DFT results

COSiZn (space group R3m, No. 160) was studied in G₀W₀@r2SCAN (with r2SCAN's spin-orbit coupling added), where its calculated least direct gap by G0W0 with spin-orbit coupling equals 3.56 eV and its calculated excess of the least direct gap over the band gap by G0W0 with spin-orbit coupling equals 0.00 eV.

Within r2SCANh, CdGa36P36S (space group R3, No. 146) (without spin polarization) is found to have a density of 4.17 g/cm³.

Within HSE06 hybrid DFT, MgO3Pt (space group R3c, No. 161) (temperature: 300) is found to have a lattice thermal conductivity in its best direction at 300 K by the Boltzmann equation in HSE06 of 48.46 W/(m K), a mean lattice thermal conductivity with one isotope of each element at 300 K by the Boltzmann equation in HSE06 of 42.14 W/(m K), a share of the heat-carrying phonons' scattering that is by four-phonon collisions at 300 K by the Boltzmann equation in HSE06 of 2.7 %, a free path beyond which half of the heat is carried at 300 K by the Boltzmann equation in HSE06 of 138.1 nm, a lattice thermal conductivity along a at 300 K by the Boltzmann equation in HSE06 of 38.05 W/(m K) and a lattice thermal conductivity along b at 300 K by the Boltzmann equation in HSE06 of 38.05 W/(m K).

ErMnCo (space group Imma) was studied in r2SCAN meta-GGA, where its density equals 9.47 g/cm³, its energy above competing phases equals 41 meV/atom and its states at Fermi level equals 0.65 per eV per atom.